Relaxed structures from a DFT study of S on C's site at the perfect screw dislocation in SiC (F-43m)

They can include metastable forms and reference structures, such as a clean host or a free molecule. Learned potentials proposed many of the starting structures, and made any amorphous part.

The defect in the dipole's cell (C287SSi288), relaxed in r2SCAN:
576
Lattice="16.3671 -15.1168 1.5399 15.8743 15.1168 -1.5401 0 0 12.3218" pbc="T T T"
Si 23.151 7.862 -0.757
C 10.639 7.188 -0.559
C 21.354 7.272 -0.588
Si 10.64 5.304 -0.511
Si 12.42 7.831 -0.456
Si 19.547 10.425 -0.462
C 14.228 4.709 -0.372
C 19.568 4.761 -0.424
Si 16.001 5.359 -0.366
C 15.994 7.246 -0.403
Si 17.773 7.893 -0.434
C 12.417 9.717 -0.429
C 17.766 9.781 -0.397
Si 14.192 10.366 -0.362
Si 14.254 2.822 -0.262
C 14.173 12.252 -0.254
C 17.812 2.227 -0.227
Si 15.937 12.91 -0.225
C 10.92 -0.395 0.05
Si 17.862 0.341 -0.034
Si 31.348 0.308 0.009
C 15.883 14.796 -0.035
Si 23.112 0.157 0.137
Si 4.425 0.367 0.063
C 19.756 -2.822 0.324
Si 10.874 -2.284 0.295
C 4.377 2.248 0.293
Si 27.738 2.793 0.296
Si 21.524 -2.199 0.39
C 25.962 2.125 0.363
C 9.125 -2.995 0.519
Si 6.149 2.867 0.502
Si 9.093 -4.823 0.593
C 6.144 4.754 0.584
C 23.4 -5.348 0.679
Si 24.064 5.337 0.683
C 24.063 7.22 0.725
C 7.282 -5.37 0.833
Si 7.938 5.337 0.82
C 7.942 7.227 0.779
Si 25.187 -4.752 0.923
Si 9.736 7.825 0.937
C 25.167 -2.827 1.004
C 22.237 4.797 0.951
Si 20.453 7.91 0.99
C 20.455 9.798 1.033
Si 5.421 -2.14 1.139
C 8.27 -0.465 1.119
C 9.802 2.142 1.078
C 11.548 4.683 1.074
Si 13.325 5.327 1.142
Si 18.667 5.387 1.127
C 13.317 7.214 1.102
C 18.671 7.271 1.09
Si 15.095 7.862 1.138
Si 11.518 10.343 1.098
C 3.648 -2.8 1.197
Si 26.958 -2.253 1.219
Si 11.571 2.794 1.184
C 16.897 4.737 1.185
C 15.087 9.748 1.17
Si 16.861 10.399 1.17
C 15.153 2.193 1.317
C 20.409 2.239 1.26
Si 16.914 2.852 1.297
Si 22.074 2.998 1.26
C 16.836 12.284 1.28
C 26.855 -0.374 1.457
Si 1.756 0.339 1.542
Si 9.945 0.263 1.463
Si 15.217 0.307 1.52
Si 20.463 0.347 1.489
Si 28.666 0.28 1.537
C 13.468 -0.353 1.562
C 5.319 -0.258 1.572
C 18.736 -0.299 1.554
C 15.425 -12.921 1.734
Si 13.514 -2.238 1.75
Si 17.187 -12.265 1.762
C 17.076 -2.836 1.776
Si 18.837 -2.184 1.799
C 28.623 2.161 1.789
Si 3.48 2.874 1.835
C 17.163 -10.379 1.87
Si 13.593 -9.789 1.903
Si 18.936 -9.734 1.937
C 13.574 -7.903 1.944
Si 15.35 -7.256 1.913
C 15.336 -5.37 1.881
Si 17.108 -4.723 1.885
C 11.751 -2.892 1.851
C 11.817 -10.434 1.965
C 18.928 -7.847 1.967
C 20.704 -5.32 2.024
Si 11.762 -4.776 1.952
Si 8.179 -2.254 2.006
Si 9.984 -7.292 2.109
Si 20.709 -7.211 2.068
C 9.983 -5.413 2.113
C 22.498 -2.798 2.07
Si 6.998 0.442 2.104
C 7.054 2.307 2.095
Si 24.986 2.805 2.064
C 24.983 4.687 2.143
Si 22.496 -4.704 2.159
Si 23.153 7.873 2.324
Si 6.374 -4.7 2.438
C 8.857 4.696 2.434
C 26.105 -5.411 2.478
C 6.384 -2.798 2.533
C 23.165 2.3 2.539
Si 8.858 2.803 2.497
Si 21.336 5.415 2.537
C 10.635 7.205 2.522
C 21.351 7.287 2.5
Si 24.3 -2.259 2.595
Si 23.094 0.439 2.57
Si 10.643 5.314 2.57
Si 12.418 7.837 2.624
Si 17.77 7.89 2.647
Si 19.545 10.42 2.618
C 27.876 -2.888 2.741
C 14.224 4.703 2.709
C 19.561 4.767 2.665
Si 15.998 5.356 2.716
C 15.992 7.243 2.678
C 12.41 9.724 2.652
C 17.764 9.777 2.683
Si 14.188 10.369 2.719
Si 2.728 -2.176 2.803
Si 29.641 -2.236 2.841
C 12.474 2.158 2.788
Si 14.245 2.814 2.82
Si 19.542 2.885 2.8
C 14.165 12.257 2.827
C 17.796 2.225 2.869
Si 15.932 12.912 2.856
C 29.599 -0.351 3.027
C 2.633 -0.293 3.05
C 15.872 14.797 3.048
C 10.727 -0.379 3.135
C 16.116 -0.324 3.09
C 21.421 -0.26 3.051
Si 12.529 0.277 3.051
Si 17.857 0.338 3.063
Si 26.069 0.266 3.124
Si 31.352 0.308 3.072
Si 4.368 0.358 3.135
C 18.084 -12.891 3.281
Si 14.521 -12.3 3.307
C 14.414 -2.868 3.306
Si 16.174 -2.209 3.28
C 14.49 -10.413 3.419
Si 16.264 -9.762 3.419
Si 14.436 -4.753 3.413
C 19.763 -2.803 3.402
Si 10.831 -2.256 3.375
C 4.376 2.25 3.374
Si 27.705 2.797 3.388
C 19.832 -10.358 3.485
Si 10.905 -9.811 3.546
C 16.249 -7.874 3.455
Si 12.672 -7.289 3.502
Si 18.026 -7.228 3.49
C 12.664 -5.404 3.477
C 18.014 -5.339 3.452
Si 19.793 -4.696 3.519
Si 21.533 -2.146 3.471
C 24.391 -0.465 3.496
C 25.931 2.141 3.482
Si 21.61 -9.728 3.629
C 10.89 -7.931 3.601
C 21.609 -7.846 3.641
C 9.043 -2.825 3.595
Si 6.139 2.922 3.593
Si 9.063 -4.75 3.671
C 6.141 4.783 3.671
Si 23.4 -7.25 3.804
C 23.405 -5.364 3.759
Si 24.053 5.337 3.763
C 24.06 7.223 3.804
C 7.277 -5.351 3.914
Si 7.941 5.344 3.903
C 7.944 7.232 3.862
Si 25.216 -4.822 3.998
C 22.256 4.76 4.023
Si 9.736 7.828 4.035
C 25.249 -2.992 4.076
Si 22.246 2.878 4.128
Si 20.446 7.913 4.074
C 20.447 9.794 4.117
Si 5.423 -2.161 4.217
C 9.783 2.115 4.18
C 11.542 4.673 4.154
Si 13.322 5.323 4.223
Si 18.664 5.391 4.209
C 13.316 7.212 4.181
C 18.666 7.274 4.173
Si 15.094 7.862 4.217
C 15.087 9.749 4.249
Si 11.516 10.34 4.189
Si 16.863 10.4 4.249
C 3.648 -2.81 4.275
Si 27 -2.281 4.296
C 20.475 2.251 4.322
Si 11.561 2.779 4.272
C 16.893 4.738 4.269
C 15.147 2.193 4.398
Si 16.905 2.853 4.383
C 16.84 12.287 4.358
C 27.046 -0.391 4.538
C 13.465 -0.356 4.611
C 5.26 -0.293 4.628
C 18.769 -0.287 4.63
Si 1.755 0.339 4.632
Si 15.211 0.306 4.584
Si 28.745 0.279 4.617
Si 6.98 0.415 4.619
Si 20.524 0.371 4.558
Si 9.899 0.238 4.721
C 15.423 -12.923 4.811
Si 17.186 -12.267 4.84
Si 13.509 -2.242 4.818
C 11.747 -2.899 4.908
C 17.082 -2.831 4.859
Si 18.847 -2.171 4.878
C 28.631 2.162 4.863
Si 3.481 2.875 4.918
C 11.804 -10.435 5.047
C 17.162 -10.381 4.95
Si 13.584 -9.79 4.983
Si 18.935 -9.736 5.017
C 13.571 -7.904 5.027
C 18.927 -7.849 5.046
Si 15.348 -7.257 4.996
C 15.336 -5.37 4.964
Si 11.759 -4.782 5.021
Si 17.11 -4.719 4.967
Si 20.707 -7.216 5.146
C 20.699 -5.328 5.101
C 22.486 -2.822 5.125
Si 24.969 2.802 5.146
Si 9.981 -7.294 5.17
C 9.98 -5.414 5.163
Si 22.487 -4.713 5.229
C 24.389 -0.476 5.16
C 7.044 2.238 5.154
C 24.975 4.691 5.226
Si 8.172 -2.305 5.262
Si 23.149 7.866 5.404
Si 6.363 -4.712 5.527
Si 24.296 -2.305 5.497
C 8.848 4.689 5.513
C 26.103 -5.408 5.588
C 6.365 -2.825 5.636
C 8.262 -0.474 5.605
C 23.168 2.237 5.606
Si 8.838 2.795 5.576
Si 10.64 5.304 5.65
Si 21.349 5.403 5.581
C 10.639 7.188 5.601
C 21.352 7.279 5.572
C 19.569 4.765 5.737
Si 12.42 7.83 5.705
Si 17.77 7.896 5.728
C 12.418 9.716 5.732
Si 19.546 10.428 5.7
C 27.873 -2.894 5.843
C 14.226 4.709 5.79
Si 15.998 5.36 5.797
C 15.992 7.247 5.759
C 17.765 9.783 5.765
Si 14.192 10.366 5.799
Si 2.733 -2.169 5.882
Si 29.639 -2.239 5.933
C 12.491 2.163 5.871
C 17.813 2.228 5.939
Si 14.25 2.823 5.901
Si 19.574 2.881 5.851
C 14.174 12.252 5.906
Si 15.938 12.91 5.935
Si 26.029 0.242 6.027
C 29.598 -0.354 6.136
C 2.663 -0.286 6.134
C 21.382 -0.289 6.141
Si 12.612 0.277 6.129
Si 17.86 0.342 6.129
Si 23.104 0.416 6.146
C 15.885 14.797 6.124
C 10.919 -0.395 6.211
C 16.106 -0.319 6.167
Si 31.35 0.307 6.168
Si 4.425 0.368 6.224
C 18.084 -12.891 6.361
Si 14.522 -12.296 6.384
C 14.407 -2.862 6.386
Si 16.171 -2.206 6.358
C 14.49 -10.41 6.497
Si 16.264 -9.76 6.498
C 16.25 -7.874 6.535
C 18.016 -5.34 6.532
Si 14.432 -4.75 6.493
C 19.768 -2.809 6.483
Si 10.874 -2.284 6.456
Si 21.541 -2.158 6.544
C 25.923 2.122 6.539
C 4.379 2.249 6.453
Si 27.706 2.787 6.453
C 19.834 -10.356 6.566
Si 10.893 -9.808 6.629
Si 12.667 -7.283 6.583
Si 18.027 -7.228 6.569
C 12.657 -5.397 6.559
Si 19.794 -4.698 6.598
Si 21.61 -9.72 6.719
C 10.882 -7.917 6.682
C 21.61 -7.837 6.725
C 9.125 -2.994 6.68
Si 6.15 2.867 6.663
C 6.145 4.754 6.744
C 23.401 -5.345 6.838
Si 9.093 -4.823 6.754
Si 24.064 5.349 6.835
Si 23.403 -7.239 6.886
C 7.943 7.228 6.939
C 24.065 7.231 6.888
C 7.282 -5.367 6.994
Si 7.938 5.338 6.981
Si 25.187 -4.746 7.081
Si 22.249 2.928 7.141
C 22.257 4.787 7.084
Si 9.737 7.826 7.096
Si 20.454 7.915 7.146
C 25.169 -2.819 7.161
C 9.801 2.142 7.239
C 11.547 4.683 7.236
C 20.455 9.801 7.194
Si 5.421 -2.138 7.3
C 8.269 -0.465 7.28
Si 11.57 2.795 7.346
C 16.897 4.74 7.346
Si 13.324 5.328 7.304
Si 18.669 5.391 7.281
C 13.317 7.215 7.264
C 18.671 7.275 7.251
Si 15.094 7.863 7.299
C 15.086 9.749 7.332
Si 11.518 10.343 7.258
Si 16.861 10.4 7.331
C 3.648 -2.797 7.359
Si 26.96 -2.253 7.376
C 20.485 2.255 7.391
C 16.836 12.285 7.442
C 15.153 2.195 7.478
Si 16.913 2.854 7.454
C 26.859 -0.374 7.612
Si 9.945 0.263 7.624
Si 20.482 0.364 7.628
C 13.469 -0.352 7.724
C 5.319 -0.257 7.732
C 18.749 -0.29 7.711
Si 1.757 0.34 7.702
Si 15.218 0.308 7.682
Si 28.672 0.28 7.692
C 15.428 -12.922 7.888
Si 17.189 -12.265 7.919
C 17.081 -2.832 7.935
Si 13.515 -2.237 7.911
C 28.639 2.163 7.929
C 17.164 -10.378 8.029
C 15.336 -5.37 8.042
Si 17.11 -4.72 8.045
C 11.752 -2.891 8.012
Si 18.845 -2.176 7.955
Si 3.482 2.875 7.995
C 11.805 -10.441 8.122
Si 13.585 -9.793 8.062
Si 18.937 -9.733 8.097
C 13.571 -7.905 8.105
C 18.93 -7.845 8.127
Si 15.349 -7.257 8.074
Si 11.763 -4.775 8.113
Si 20.711 -7.208 8.228
C 20.707 -5.316 8.184
C 22.507 -2.791 8.227
Si 8.179 -2.253 8.166
Si 25.01 2.809 8.197
Si 9.985 -7.288 8.269
C 9.985 -5.41 8.274
Si 22.498 -4.697 8.317
Si 6.998 0.443 8.265
C 7.054 2.307 8.256
C 24.993 4.695 8.298
Si 23.157 7.881 8.482
C 26.107 -5.411 8.635
Si 6.374 -4.697 8.599
C 23.19 2.311 8.632
C 8.857 4.696 8.595
Si 21.347 5.416 8.65
C 6.384 -2.796 8.694
Si 24.304 -2.251 8.749
Si 23.124 0.439 8.654
Si 8.858 2.803 8.659
Si 10.642 5.315 8.731
C 10.634 7.206 8.683
C 21.358 7.287 8.652
C 19.573 4.768 8.815
C 15.992 7.244 8.839
Si 12.417 7.838 8.786
Si 17.771 7.891 8.808
C 12.41 9.725 8.813
C 17.765 9.778 8.845
Si 19.546 10.42 8.78
C 27.877 -2.888 8.9
C 12.475 2.16 8.949
Si 19.563 2.885 8.91
C 14.224 4.704 8.87
Si 15.999 5.357 8.875
Si 14.187 10.37 8.88
Si 2.727 -2.175 8.964
Si 29.643 -2.236 9
C 17.813 2.228 9.016
Si 14.246 2.816 8.981
C 14.164 12.258 8.988
Si 15.931 12.913 9.018
C 29.601 -0.351 9.185
C 2.632 -0.292 9.211
C 21.443 -0.251 9.195
Si 12.53 0.278 9.212
Si 17.867 0.341 9.217
Si 31.355 0.31 9.231
C 15.87 14.799 9.21
C 10.728 -0.378 9.296
C 16.124 -0.32 9.25
Si 26.085 0.257 9.274
Si 4.367 0.359 9.297
C 18.086 -12.891 9.439
Si 16.179 -2.206 9.44
Si 14.532 -12.298 9.456
C 14.418 -2.865 9.466
Si 10.832 -2.254 9.535
C 4.375 2.25 9.535
Si 27.771 2.81 9.52
C 14.495 -10.411 9.575
C 19.833 -10.357 9.645
Si 16.267 -9.76 9.577
C 16.252 -7.872 9.615
Si 18.029 -7.226 9.649
C 12.667 -5.4 9.638
C 18.017 -5.336 9.612
Si 14.439 -4.75 9.573
C 19.77 -2.798 9.561
Si 21.54 -2.139 9.622
C 26.012 2.154 9.583
Si 10.913 -9.804 9.704
Si 12.675 -7.284 9.663
Si 19.796 -4.692 9.678
C 24.395 -0.451 9.66
Si 21.611 -9.727 9.789
C 10.895 -7.925 9.762
C 21.609 -7.845 9.801
Si 9.065 -4.746 9.831
C 9.044 -2.822 9.756
Si 6.138 2.922 9.754
C 6.14 4.783 9.832
C 23.406 -5.364 9.918
Si 24.076 5.348 9.906
Si 23.4 -7.25 9.964
Si 22.16 2.961 10.047
C 7.943 7.232 10.023
C 24.066 7.228 9.963
C 7.278 -5.347 10.076
Si 7.941 5.344 10.064
Si 25.218 -4.826 10.154
C 25.254 -2.996 10.227
C 22.263 4.788 10.166
Si 9.736 7.827 10.196
Si 20.451 7.907 10.232
C 9.783 2.115 10.341
C 11.542 4.674 10.315
C 13.316 7.212 10.342
C 18.67 7.271 10.332
C 20.449 9.79 10.277
C 3.648 -2.81 10.437
Si 5.423 -2.161 10.378
Si 11.561 2.78 10.433
C 16.899 4.738 10.425
Si 13.322 5.324 10.383
Si 18.67 5.389 10.362
Si 15.094 7.862 10.378
C 15.087 9.749 10.41
Si 11.516 10.34 10.351
Si 16.863 10.4 10.41
Si 27.004 -2.282 10.455
C 20.479 2.256 10.466
Si 16.913 2.853 10.534
C 16.839 12.287 10.519
C 15.154 2.194 10.554
C 27.051 -0.387 10.697
Si 15.215 0.307 10.743
Si 20.541 0.366 10.697
C 13.468 -0.354 10.771
C 5.26 -0.293 10.789
C 18.782 -0.282 10.79
Si 1.754 0.34 10.794
Si 28.755 0.281 10.776
Si 6.98 0.415 10.78
Si 9.899 0.239 10.882
C 15.429 -12.92 10.966
Si 17.19 -12.266 10.998
C 17.085 -2.828 11.019
Si 13.511 -2.24 10.979
Si 18.85 -2.17 11.036
C 28.654 2.165 11.017
C 17.165 -10.379 11.11
Si 13.601 -9.78 11.14
C 15.34 -5.365 11.124
Si 17.113 -4.717 11.127
C 11.749 -2.896 11.068
Si 3.48 2.875 11.08
C 11.828 -10.422 11.2
Si 18.937 -9.735 11.177
C 13.58 -7.896 11.187
C 18.927 -7.849 11.207
Si 15.354 -7.252 11.156
Si 11.762 -4.778 11.181
Si 25.31 2.889 11.182
Si 9.988 -7.286 11.329
Si 20.708 -7.218 11.307
C 9.983 -5.409 11.323
C 20.699 -5.33 11.262
C 22.488 -2.828 11.289
C 24.402 -0.498 11.325
C 7.043 2.238 11.315
Si 22.487 -4.72 11.389
Si 8.172 -2.304 11.424
C 25.012 4.716 11.371
C 26.102 -5.408 11.749
Si 6.364 -4.712 11.688
Si 24.309 -2.337 11.654
Si 8.838 2.795 11.737
C 8.848 4.689 11.674
Si 21.341 5.399 11.749
C 6.365 -2.825 11.797
C 8.262 -0.474 11.766
S 23.215 2.249 11.799
C 27.871 -2.892 12.006
Si 2.733 -2.17 12.043
C 12.493 2.163 12.03
Si 19.566 2.883 12.006
Si 29.637 -2.237 12.096
Si 26.043 0.239 12.19
C 29.596 -0.352 12.3
C 2.662 -0.286 12.296
C 16.109 -0.319 12.326
C 21.358 -0.315 12.313
Si 12.613 0.277 12.289
C 18.082 -12.89 12.523
Si 14.538 -12.294 12.543
C 14.408 -2.86 12.546
Si 16.172 -2.205 12.519
C 14.498 -10.408 12.657
C 19.833 -10.356 12.728
Si 16.268 -9.759 12.659
C 16.252 -7.874 12.696
Si 12.678 -7.274 12.742
Si 18.027 -7.23 12.73
C 12.661 -5.391 12.719
C 18.013 -5.344 12.693
Si 14.435 -4.747 12.654
Si 10.932 -9.783 12.788
C 10.894 -7.902 12.841
Si 19.789 -4.708 12.76
Si 21.609 -9.721 12.88
C 21.609 -7.838 12.886
Si 23.402 -7.242 13.047
